Computed values

| crystal | case | theory | remark | result |
|---|---|---|---|---|
| P21/c HfO₂ co-doped with 12.5% Y and 6.25% Ce on the cation sublattice, charge-compensated by vacancies on 3.12% of O sites | fully relaxed Hf₂₆Y₄Ce₂O₆₂ supercell, one special quasi-random structure | r²SCAN+rVV10 | - | smallest pseudocubic lattice constant 5.184 Å; intermediate-length cell edge in the pseudocubic setting 5.196 Å; pseudocubic long-axis length 5.348 Å |
| HF₂⁻ attack in water that cleaves the Si–O bond of Si(OH)₃-OGe(OH)₃ (a molecular model of SiGe oxide) | 1 M etchant, 3 more waters treated explicitly, associative channel | PBE0-D3(BJ)/SMD//B3LYP-D4 | this method missed its lab check | Gibbs free energy barrier at 25 °C (largest rise from the reactants or any preceding minimum) 48.2 kJ/mol; common logarithm of the transition-state theory (TST) rate per bond per second in 1 molar etchant at 25 °C 4.4 |
| amorphous Si₂N₂O surface with 1.7 NH₂/nm², 3.4 OH/nm² and 3.4 NH/nm² | etch step (*NH)2(*O)Si(OH) + HF(g) → (*NH)2SiF(OH) + *OH (HF breaking the Si-O back bond, with a neighbouring group of the surface as the proton's relay), cleavage of the 1.66 Å bond of the Si initially coordinated by O at 1.62 and 1.66 Å and N at 1.70 and 1.73 Å, cell area 1.18 nm² | rev-vdW-DF2//r²SCAN+rVV10 | not checked against measurements; its edge-sharing tetrahedra may be unusually reactive; one patch of a glass that a learned potential made; one site of one small amorphous model; the surface is metastable, as it has a lower form | reaction energy ΔE_r (product relative to isolated reactants) -0.45 eV |
| native oxide of Co metal (wurtzite CoO(0001) model, 5.7 bridging OH groups per nm²) | reaction HfCl4 → HfCl4* (between the inhibitors) at a full inhibitor layer of aniline (bound by aniline + OH* → C6H6N* + H2O; 3.6 per nm²), in-plane cell area 1.40 nm² | HSE06-D3(BJ)//r²SCAN+rVV10 | not checked against measurements | reaction energy from the separated reactants to the adsorbed products -2.67 eV |
| α-cristobalite SiO₂(101) surface with 4.9 single silanol groups per nm² | Si atom (in C3H9O3Si; bonded to 3 O, and to O of the surface) of the adsorbed product of the step O-H* + SiPh(OMe)3 → O-Si(OMe)3* + C6H6, surface concentration Γ = 0.61 nm⁻² | r²SCAN ΔSCF on r²SCAN+rVV10 geometries | not checked against measurements; the product may have lower forms | core-level Si 2p3/2 binding-energy shift (relative to Si bonded to 3 O and C in gaseous SiPh(OMe)3) 1.36 eV; initial-state part of the Si 2p3/2 shift (relative to Si bonded to 3 O and C in gaseous SiPh(OMe)3) 1.62 eV; final-state (screening) part of the Si 2p3/2 shift (relative to Si bonded to 3 O and C in gaseous SiPh(OMe)3) -0.26 eV |
| surface-hydroxylated m-HfO₂(1̄11) (2.3 OH_t and 2.3 OH_br per nm²) | reacted CO2 (turned into CHO3 (with OH from the slab, on Hf)), surface concentration Γ = 0.76 nm⁻² | r²SCAN on r²SCAN+rVV10 geometries | other products may be lower | adsorbate-induced VL shift vs. the surface before adsorption -0.19 eV |
| gaseous HfCl(OEt)⁺ | doublet, cation of: chloro(ethoxo)hafnium | ωB97X-D3(BJ) | - | Hf–Cl distance 2.264 Å; Hf–O distance 1.819 Å; Cl-Hf-O bond angle 111 ° |
| the reaction CHCHCHCHCHCH* → CHCHCHCHCHC* + H* on Ni(111) | - | RPBE//rev-vdW-DF2 | not checked against measurements | reaction energy for separately adsorbed reactants and products 0.03 eV |
| a-SiOC (9 at.% C, H-free, Si₄₂C₁₀O₆₄ supercell) | reaction Si-O + HCl → Si-Cl + H-O of one molecule with one Si-O bond, one typical bond, r = 1.66 Å, θ(Si–O–Si) = 129°, nearest neighbors of attacked Si: 3 O and 1 C, of leaving O: 2 Si | r²SCAN on r²SCAN+rVV10 geometries | not checked against measurements; the glass is a bond-switching model | reactant complex energy with respect to the isolated molecule and the empty glass -0.15 eV |
| gas-phase abstraction Ir(acac)(CO)2 + OH → Ir(CH3C(O)CHC(CH2)O)(CO)2 + H2O | acac: acetylacetonate | PW6B95-D3(BJ)//ωB97X-D3(BJ) | the same calculation in ωB97M-V missed its lab check on transition metals' reaction enthalpies | 298 K reaction enthalpy -99.8 kJ/mol |
| Cl transfer to the surface (MoOCl₄* → MoOCl₃* + Cl*) on the Si-terminated (112) slab of tetragonal MoSi₂ with a preadsorbed O layer of 12.1 atoms nm⁻² | slab cell with a surface area of 1.24 nm² | optB88-vdW//rev-vdW-DF2 | the same calculation in rev-vdW-DF2 missed its lab check on clean surfaces' barriers; the surface itself rearranges; it may split as it lands; the layer has a lower arrangement that the search missed; may include a further rebuilding of the surface; the products may have a lower form, or attract; the top lies below the separated reactants or products | reverse barrier height, E_b,rev, from products at infinite separation on the surface -0.26 eV |
| a-In-Ga-O (cation ratio In:Ga = 1:1) | O atom (bonded to 3 In and 1 Ga; 2.70 Å from the defect) at interstitial H (charge +1; as a hydroxyl; nearest metals Ga at 2.4 Å, In at 2.6 Å, Ga at 2.9 Å, In at 3.0 Å and In at 3.2 Å) | LAK on r²SCAN geometries | such values missed their lab check; a learned potential made the glass | C_Q(¹⁷O) -2.94 MHz |
| AlO adsorbed on Mo(321) | - | rev-vdW-DF2 | - | q_ads (Bader) -0.36 e; ΔΦ upon adsorption (1 adsorbate per 1.11 nm²) 0.05 eV; highest harmonic wavenumber of the adsorbate 564 cm^-1 |
| amorphous Si₃N₄ with surface densities of 4.3 NH₂ and 4.3 NH per nm² | tris(dimethylamino)silane adsorbed, 1.16 nm² supercell, gas pressure 10 Pa | transition-state theory on ωB97M-V//r²SCAN+rVV10 | not checked against measurements; one patch of a glass that a learned potential made; the reference surface relaxed to a lower form; the slab has a lower form | log10(equilibrium coverage) of the molecularly adsorbed species at 250 °C, as a fraction of sites and with reactions neglected -6.2 |
| gas-phase dissociative ionization e⁻ + SiEt3Cl → SiEt3 + Cl⁺ + 2 e⁻ | - | ωB97M-V//ωB97X-D3(BJ) | not checked against measurements | 0 K thermochemical threshold energy 18.17 eV |
| InGaZnO₄ (amorphous, quench rate = 270 K/ps) | Zn atom (bonded to 4 O; 3.87 Å from the defect) at an O vacancy holding one H (charge -1; as H on metal; the missing O was bonded to 1 In, 1 Ga and 2 Zn; nearest metals Zn at 1.8 Å, In at 2.0 Å, Ga at 2.2 Å, Zn at 2.3 Å and In at 3.4 Å) | HSE06 on r²SCAN geometries | such values missed their lab check; a learned potential made the glass; it may ionize in a larger cell; metals trap two of the electrons, and in HSE06 such forms are almost never as stable as charge +1; includes a lasting rearrangement of the glass | ⁶⁷Zn quadrupole coupling constant (C_Q) 18.9 MHz |
| gas-phase reaction SnCl4(AsH3) → SnCl4 + AsH3 | - | ωB97M-V//PBE0-D3(BJ) | not checked against measurements; a ligand is only loosely held | bond dissociation enthalpy at 298 K 7.9 kJ/mol; Gibbs free energy of reaction at 298 K and 1 bar -24 kJ/mol; Gibbs free energy of reaction at 500 K and 1 bar -49 kJ/mol; Gibbs free energy of reaction at 700 K and 1 bar -74 kJ/mol |
| one NH₃ molecule on free-standing nanoporous graphene (one C6 ring removed, 6 edge atoms each passivated by one H) | - | HSE06-D3(BJ) on r²SCAN+rVV10 geometries | r2SCAN+rVV10 missed its lab check on the few such cases measured | E_ad at the equilibrium physisorption distance (negative means bound) -0.390 eV |
| Pca2₁ Hf₀.₅Zr₀.₅O₂ with an uncompensated oxygen-vacancy concentration of 1.56% of the O sublattice | (001) film, equibiaxial strain -2%, one SQS realization, cell contents Hf₁₆Zr₁₆O₆₃ | DFT-PBEsol | not checked against measurements | a-axis lattice constant 5.136 Å; unit-cell dimension along the b axis 4.934 Å; c 5.119 Å |
| bare Cu(111) | reaction C6H6N* + H2O → aniline + OH* at a full inhibitor layer of aniline (bound by aniline → C6H6N* + ½ H2; 5.4 per nm²), 1.48 nm² cell | RPBE//r²SCAN+rVV10 | r2SCAN+rVV10 missed its lab check on layers' densities and losses; the reference surface relaxed to a lower form | activation energy E_a referenced to the adsorbed state 0.20 eV; transition-state level, with the zero of energy at the separated reactants 1.01 eV; reaction energy from the separated reactants to the adsorbed products 0.79 eV; overall reaction energy, separated reactants to separated products -1.72 eV; net reaction energy with reactants and products at infinite separation and the surface annealed -1.97 eV; byproduct desorption energy, E_des -2.51 eV |
| gas-phase abstraction Ru(CH3)Cp(CO)2 + H → Ru(CH2)Cp(CO)2 + H2 | - | ωB97X-D3(BJ) | - | d(C-H) for the reacting bond of reactant 1 1.10 Å; Mayer bond order of the first reactant's reacting carbon–hydrogen bond 0.96; Ru Hirshfeld charge (first reactant) 0.33 e; Hirshfeld charge of the reaction-site C atom in the first reactant -0.25 e |
| WHCl₅(ads) → WCl₅(ads) + H(ads) on the W(110) surface | - | harmonic transition-state theory on RPBE//rev-vdW-DF2 | the saddle is mainly another motion than the bond's breaking | base-10 logarithm of the per-site reverse rate constant in s⁻¹ at 300 °C and unit coverages 0.6 |
| Al(CH₃)Br₂ adsorbed on the Al-terminated Al₃Ti(110) surface | - | RPBE//rev-vdW-DF2 | the same calculation in rev-vdW-DF2 missed its lab check | ΔE_ads (negative for stable adsorption) -0.99 eV; formation energy w.r.t. Al(s) + HBr(g) + CH₄(g) + H₂(g) -2.42 eV |
| the aqueous equilibrium [Ca(H2O)8]²⁺ + Cl⁻ ⇌ [CaCl(H2O)6]⁺ + 2 H2O | - | r²SCAN-D4/SMD//B3LYP-D4 with 12 explicit outer waters | the same calculation in ωB97M-V/SMD missed its lab check; the method's mean absolute error on like measurements is 1.9 log units | common logarithm of the equilibrium binding constant at 25 °C -1.3 |
| GaMe3 adsorbed on bare anatase TiO2(101) | not dissociated, surface concentration 0.86E14 cm-2 | rev-vdW-DF2//r²SCAN+rVV10 | not checked against measurements | binding energy to the surface (negative if bound) -0.85 eV |
| a-InGaZnO (In:Ga:Zn = 3:1:2) | In atom (bonded to 5 O at 2.05 to 2.31 Å), quenched, defect-free, sample ID 5 | LAK on r²SCAN geometries | such values missed their lab check, which had only other elements; a learned potential made the glass | quadrupole coupling constant C_Q of ¹¹⁵In -276 MHz |
| otherwise H-covered Si(001)-2×1 | reaction Si2H6(g) → Si2H5* + H* (dissociative adsorption; Si2H5 goes to the Ge atom and H to the Si atom) at the two atoms of one dimer (bare Si and bare Ge), 2.36 nm² cell | ωB97M-V//r²SCAN+rVV10 | not checked against measurements | adsorption energy before reaction, E(adsorbed) − E(separated) -0.62 eV; ΔE_rxn from the separated reactants to the product -2.44 eV |
| the fcc Ir(111) / 4 atomic planes of fcc Rh(111) / fcc Ir(111) junction | listed from the bottom up, strained by up to 0.8%, close-packed rows parallel, the two leads aligned | DFT (r2SCAN) | an idealized interface | out-of-plane separation Δz between adjacent Rh and lower Ir layers 2.20 Å; Ir–Rh distance of closest approach between the Rh interlayer and the Ir beneath it 2.70 Å |
| Cu at the (11-24)[1-100] symmetric tilt grain boundary in hcp Ru | substituting for Ru, 1.55 solute atoms per nm² | DFT (r2SCAN) | - | d_min(Cu-Ru) 2.72 Å; Bader charge q_B of the Cu impurity 0.07 e; grain boundary expansion relative to the clean boundary, measured along the boundary normal -0.01 Å |
| a-InGaZnO (In:Ga:Zn = 4:1:1) | O atom (bonded to 3 In and 1 Zn; 3.45 Å from the defect) at an O vacancy (charge 0; the missing O was bonded to 2 In, 1 Ga and 1 Zn; nearest metals Ga at 1.3 Å, In at 2.0 Å, In at 2.4 Å, Zn at 2.5 Å and In at 3.5 Å) | LAK on r²SCAN geometries | such values missed their lab check; a learned potential made the glass | C_Q(¹⁷O) 1.45 MHz |
| interstitial H near the interfaces of the HfO₂/SiO₂/Si(110) structure | 0.1 Å into the amorphous SiO2 from interface 3, the second interface of SiO2 with HfO2, bonded to 1 O at charge +1, bonded to 2 Hf at charge -1 | hybrid DFT (HSE06) | one site in one model; this method missed its lab check; includes rebonding | configuration coordinate displacement ΔQ for the +1/-1 transition 15.7 amu^½ Å |
| alpha-AlF₃ (011̄2) slab with one surplus AlF₃ formula unit on the surface | reaction Al(SCH3)* + F* + CH3SH(g) → Al(SCH3)2* + HF(g) at the added Al atom (originally bonded to 5 F), 1.92 nm² slab cell | r²SCAN+rVV10 | not checked against measurements | ligand uptake energy (negative = exothermic) 0.53 eV |